{"formula": "magnesium titanate", "sg": "Cmcm, orthorhombic", "xc": "HSE", "wavenumber of the lowest-lying optical phonon at the Brillouin zone centre (negative if imaginary) [1/cm]": -96.71}